According to TPSS, AlB5P6 in Amm2 (remark: doubtful: it includes the strain energy of another functional's geometry) has a formation energy per atom of 0.10 eV per atom. As measured, unstrained MnB2 (P6/mmm) has a = 3.009, c = 3.039 Å. As measured, unstrained MnB2 (hexagonal, P6/mmm) has a density of 5.34 g/cm³ (theoretical density from lattice). At the DFT-PBEsol level, MnB$_{2}$ in P6/mmm ((0001) biaxial strain, ε = -0.8%) shows a unit-cell parameter a of 2.964 Å, a lattice parameter c of 2.903 Å, a mass density of 5.755 g/cm^3, an average nearest-neighbor distance ⟨d$_{NN}$⟩ of 1.889 Å, a smallest first-neighbour distance of manganese of 2.244 Å and a largest Mn–ligand distance in the first coordination shell of 2.244 Å.